Computed values

Q: What does rev-vdW-DF2 give for Rh(hfac)(CO)2 adsorbed on Rh(111) precovered with 5.7 NH per nm² (1.57 nm² cell, hfac: hexafluoroacetylacetonate)?
A: The minimum Rh(ads)-Rh(surf) bond distance is 2.65 Å, the shortest C-Rh distance (adsorbate C, surface Rh) is 1.93 Å, the intra-adsorbate Rh–C bond length is 2.01 Å, the longest C–O bond in the adsorbed species is 1.26 Å, the longest Rh–O bond in the adsorbed species is 2.12 Å and the longest C–C bond in the adsorbed species is 1.55 Å.